First-principles data

CdSb2 (space group I4_122) by HSE12s -> cell volume per atom 32.0 Å³/atom
TiRu2RhAl2 (space group Cmmm), -1.2% uniaxial strain along [010] by r2SCAN+SOC -> cell volume per atom 13.6 Å³/atom